HSE06 hybrid DFT gives trigonal ordered Mg$_{0.5}$Cd$_{0.5}$S (P3m1) a theoretical lowest direct bandgap of 2.60 eV.